DFT results

Q: What does r²SCAN+rVV10 give for Zr monovacancy in a freestanding 1T-phase ZrSe2 monolayer (remark: such values missed their lab check)?
A: The (+2/0) CTL above the VBM is -0.27 eV, the (+2/0) CTL below the CBM is 1.11 eV, the charge-state transition energy E(+2/0) on the absolute vacuum scale is -6.26 eV, the (0/-2) CTL above the VBM is 0.70 eV, the (0/-2) CTL below the CBM is 0.14 eV and the charge-state transition energy E(0/-2) on the absolute vacuum scale is -5.29 eV.

Q: What does DD-RSH-CAM give for the Mo_i defect in monoclinic hafnium dioxide (remark: a lower state may be missing; less sure for a partly filled d or f shell; this method missed its lab check)?
A: The (+2/+1) CTL above the VBM is 4.25 eV, the (+2/+1) CTL below the CBM is 2.53 eV, the (+1/0) CTL above the VBM is 5.22 eV and the (+1/0) CTL below the CBM is 1.56 eV.

Q: What does DD-RSH-CAM + a hydrogenic model with r²SCAN's band mass give for the P_Ga defect in IGZO (R3m, No. 160) (remark: the host's gap may be too wide)?
A: The (+2/+1) CTL above the VBM is 4.36 eV, the (+2/+1) CTL below the CBM is 0.11 eV, the (+1/0) CTL above the VBM is 4.44 eV and the (+1/0) CTL below the CBM is 0.03 eV.

Q: What does r²SCAN+rVV10 with HSE06 band edges give for the W_i defect in alpha-stannous oxide (remark: an unsure finite-size correction; a lower state may be missing; spin-orbit coupling matters here, and is left out; less sure for a partly filled d or f shell; this method missed its lab check)?
A: The (+1/0) CTL above the VBM is 0.22 eV and the (+1/0) CTL below the CBM is 0.06 eV.